At the B3LYP-D4/C-PCM level, the 1st intermediate of aq. Ta-O cleavage by H3PO4 (TaO(OH)2-OTaO(OH)2, cluster model for Ta2O5) (2 further explicit waters, etchant at 1 mol/L, a path on which the metal first binds the new group; at this point: with the bond whole and a new group other than water on the metal) shows a Ta(central)–O(leaving) bond length of 2.029 Å.

At the HSE06-D3(BJ)//r²SCAN+rVV10 level, the reaction O-H* + SiH(NMe2)3 → O-SiH(NMe2)2* + HNMe2 (first ligand exchange) on hydroxylated m-ZrO2(-111) (4.5 bridging OH nm⁻²) (surface supercell of 1.33 nm²) (remark: r2SCAN+rVV10 missed its lab check on barriers; the path ends above the lowest product, and the step's own rise may be far lower) shows an energetic span of the reaction path, desorption included (largest rise from any state to a later one) of 0.61 eV.

According to r²SCAN ΔSCF, a Cr_La center in A-La2O3 (charge +3, atom: O with 1 Cr at 1.65 Å and 3 La at 2.76 to 3.23 Å, 1.6 Å from the defect) (remark: such values missed their lab check) has an initial-state contribution to the O 1s core-level shift relative to the same site in the perfect crystal of 3.16 eV.

According to rev-vdW-DF2, an ordered monolayer of the thiol C8H18S (R-SH → RS* + ½ H2, R = octyl) on Ru(10-10) (clean surface) (Γ = 3.49 molecules nm⁻², 2/cell) (remark: this kind of calculation missed its lab check; such tilts were far too large) has an average chain tilt angle with respect to the surface normal of 54 °.

According to rev-vdW-DF2, an ordered monolayer of the alkene C8H8 (Si-H* + R-CH=CH2 → Si-CH2CH2R*, R = phenyl) on Si(110):H (1 H per topmost Si) (Γ = 4.79 molecules nm⁻², 2/cell) (remark: this kind of calculation missed its lab check; such changes were mostly too negative) has a surface-dipole contribution to the work function change on coating (vacuum-level step, no band bending) of -0.57 eV.

According to r²SCAN+rVV10, wurtzite-phase GaN in which phosphorus occupies 2.08% of the anion positions (stress-free Ga48PN47 supercell, coherent polarization reversal via the layered hexagonal structure) (remark: this method missed its lab check; real films switch at far lower fields) has a theoretical intrinsic coercivity from the steepest slope of the polarization-reversal path, forward of 39.2 MV/cm and an ideal coercive field from the steepest point of the switching energy profile, backward of 38.9 MV/cm.

According to binary-encounter-Bethe (BEB) theory on G0W0 levels//ωB97X-D3(BJ), gaseous Sn(OMe) (name: methoxotin) (remark: not checked against measurements) has a total ionisation cross section σ_ion for 50 eV electrons of 9.44 Å², a total ionisation cross section σ_ion for 70 eV electrons of 9.60 Å², a total ionisation cross section σ_ion for 100 eV electrons of 9.09 Å², a total ionisation cross section σ_ion for 200 eV electrons of 6.98 Å², a total ionisation cross section σ_ion for 500 eV electrons of 4.01 Å² and a total ionisation cross section σ_ion for 1000 eV electrons of 2.41 Å².

According to r2SCAN meta-GGA, MoSi2 (P6222) (C40 structure, (0001)[01-10] shear, all other stress components relaxed) (remark: treated as a metal, though r2SCAN gives it a small gap) has an interatomic distance of the most elongated Mo-Si neighbor pair at 17.5% applied shear strain of 2.797 Å, an interatomic distance of the most elongated Mo-Si neighbor pair at 21% applied shear strain of 2.860 Å, an interatomic distance of the most elongated Mo-Si neighbor pair at 22.3% applied shear strain of 2.871 Å, an interatomic distance of the most elongated Mo-Si neighbor pair at 24.5% applied shear strain of 2.898 Å and an interatomic distance of the most elongated Mo-Si neighbor pair at 28% applied shear strain of 2.711 Å.